| crystal | space group | system | expt. | functional | remark | result |
|---|---|---|---|---|---|---|
| BaSO$_{3}$ | P2$_{1}$/m | - | - | HSE06+BSE | - | binding energy of the first direct exciton 1.259 eV; energy of the lowest optically active exciton 4.670 eV; n at 589 nm including e–h interaction 1.835 |
| RaAlO$_{6}$I | P312 | - | - | HSE06+BSE | - | binding energy of the first direct exciton 1.580 eV; n at 589 nm including e–h interaction 1.841 |
| BeO$_{2}$ | Pa-3 | - | - | HSE06+BSE | - | binding energy of the first direct exciton 2.139 eV; energy of the lowest optically active exciton 4.566 eV; n at 589 nm including e–h interaction 1.934 |
| CrVO4-type AlPO$_{4}$ | - | - | AlPO4 (berlinite, hexagonal, P3121): refractive index = 1.529 (at 589 nm) | HSE06+BSE | - | binding energy of the first direct exciton 0.660 eV; energy of the lowest optically active exciton 6.757 eV; n at 589 nm including e–h interaction 1.719 |
| Rb2TlAsO4 | Imm2 | - | - | HSE06+BSE | - | binding energy of the first direct exciton 1.025 eV; energy of the lowest optically active exciton 3.891 eV; n at 589 nm including e–h interaction 2.000 |
| CsIF$_{6}$ | R-3 | ε$_{biax}$ = -1% in the (10-10) plane | - | G0W0+BSE | - | binding energy of the first direct exciton 2.248 eV; energy of the lowest optically active exciton 5.124 eV; n at 589 nm including e–h interaction 1.597 |
| AlNbO4 | F-43m | on the lattice of AlVO4 | - | G0W0+BSE | - | binding energy of the first direct exciton 2.342 eV; energy of the lowest optically active exciton 5.690 eV; n at 589 nm including e–h interaction 1.592 |
| TaSbO$_{5}$ | P4/nmm | - | - | HSE06+BSE | - | binding energy of the first direct exciton 0.553 eV; n at 589 nm including e–h interaction 2.128 |
| NaYAs$_{2}$O$_{7}$ | C2 | uniaxial strain ∥ [100]: -2% | - | HSE06+BSE | - | binding energy of the first direct exciton 1.150 eV; energy of the lowest optically active exciton 4.769 eV; n at 589 nm including e–h interaction 1.808 |
| Ag$_{2}$InBiCl$_{6}$ | R3 | - | - | HSE06+BSE | - | binding energy of the first direct exciton 0.717 eV; energy of the lowest optically active exciton 3.047 eV; n at 589 nm including e–h interaction 2.332 |
| GaCl$_{3}$ | P-1 | - | - | G0W0+BSE | - | binding energy of the first direct exciton 1.661 eV; energy of the lowest optically active exciton 5.785 eV; n at 589 nm including e–h interaction 1.703 |
| BaZrF$_{6}$ | Cmme | ε$_{biax}$ = -1.5% in the (001) plane | - | G0W0+BSE | - | binding energy of the first direct exciton 2.410 eV; energy of the lowest optically active exciton 9.178 eV; n at 589 nm including e–h interaction 1.547 |
| ThNF | R-3m | +2.25% biaxial strain in the (0001) plane, other dimensions held | - | HSE06+BSE | doubtful | binding energy of the first direct exciton 0.546 eV; n at 589 nm including e–h interaction 2.337 |
| CdCl$_{2}$ | I-42d | - | CdCl2 (R-3m): exciton binding energy = 0.5 eV, refractive index = 1.714 (at 589 nm, least principal value) | HSE06+BSE | - | binding energy of the first direct exciton 0.602 eV; energy of the lowest optically active exciton 3.742 eV; n at 589 nm including e–h interaction 1.951 |
| CsKH$_{2}$I$_{4}$ | I422 | P = 2 GPa | - | HSE06+BSE | - | binding energy of the first direct exciton 0.653 eV; energy of the lowest optically active exciton 4.079 eV; n at 589 nm including e–h interaction 2.213 |
| Na$_{2}$SnTeO$_{6}$ | R3 | uniaxial strain ∥ [0001]: +2% | - | HSE06+BSE | - | binding energy of the first direct exciton 0.880 eV; n at 589 nm including e–h interaction 1.901 |